First-principles data

crystal & space group & case & method & remark & result \\
\hline
V2MoAu(101) slab & P4/nmm & 9.0 Å thick film & HSE03 & doubtful: it includes the strain energy of another functional's geometry & surface energy σ 2.49 J/m^2 \\
Sr6Sb3O2(101) slab & I4/mmm & 14.6 Å thick film & HSE06 & doubtful: it includes the strain energy of another functional's geometry & surface energy σ 0.52 J/m^2 \\
Hf3Pd4Bi2Sb2 & Fmm2 & Ta substituting for Hf (site 2 of 2), 1 in 9 & MACE-MPA-0 (machine-learned potential) & - & energy of substitution 2.10 eV \\
UCoGe & Pnma & - & BEEF-vdW & - & DOS within ~0.4 eV of E_F 1.554 states/eV per atom; near-E_F spin polarization 51.41 %; largest single-site spin moment (m_max) 1.667 Bohr magnetons \\
AgCuInGaSe4 & I-4 & Cd substituting for Cu, substitution level 1/4 & r2SCAN+rVV10+SOC & doubtful: it includes the strain energy of another functional's geometry & energy of substitution 0.31 eV \\
CrFeIr2 & Pmm2 & Mo substituting for Cr, 1 in 8 & PBEsol & doubtful & DOS within ~0.4 eV of E_F 0.892 states/eV per atom; near-E_F spin polarization -0.15 %; total spin moment per cell 0.159 Bohr magnetons; largest single-site spin moment (m_max) 1.436 Bohr magnetons \\
MoNiSi(100) slab & Pnma & 6.0 Å thick film & PBEsol & doubtful: this method may have relaxed the cell to another structure than the given one & surface energy σ 3.17 J/m^2 \\
CsRbAg6Te2S2 & Cm & - & LAK & doubtful: it includes the strain energy of another functional's geometry & ΔH_mix relative to CsRbAg6Te4 (C2/m) and CsRbAg6S4 (C2/m) 5.676 meV per atom \\
TiTeSe4O12 & P-1 & - & HSE06 & - & strong optical absorption onset E_onset at 10 μm⁻¹ 4.198 eV; optical reflectivity at a wavelength of 589 nm 13.49 %; refractive index at a wavelength of 589 nm 2.161; imaginary refractive index (589 nm) 0.000; refractive index at a wavelength of 193 nm 2.106; imaginary refractive index (193 nm) 0.866 \\
IrPt2CuAl8 & C222 & neutral Cu-on-Al antisite (next to 11 Al, 2 Cu and 2 Pt), supercell of 36 atoms & r²SCAN & - & mean radial shift ⟨Δr⟩ of the defect's first neighbours (negative if inward) 0.018 Å; largest displacement magnitude among host-lattice atoms 0.280 Å \\
CuF3 & - & 2D sheet & PBEsol & doubtful & WF 8.88 eV \\
Pt & I4/mmm & - & r²SCAN & - & lattice parameter a 3.378 Å; lattice parameter c 2.712 Å \\
Co2ZrSi2 & I4/mmm & - & HSE12s & - & DOS within ~0.4 eV of E_F 0.285 states/eV per atom \\
MgZrIn6 & P4/mmm & Cu substituting for Mg, substitution level 1/4 & LDA & - & DOS within ~0.4 eV of E_F 0.478 states/eV per atom \\
Ir2In5 & C2/c & (001) surface, 11.4 Å film & LDA & - & DOS within ~0.2 eV of E_F 0.388 states/eV per atom \\
TiSn3S6Se2 & P3m1 & Sb substituting for Sn (site 3 of 3), substitution level 1/12 & r2SCAN+D3(BJ) & doubtful: the moment doesn't fit the electron count, so bands are partly filled on this k-mesh & theoretical energy separation between the highest filled and lowest empty states 0.000 eV \\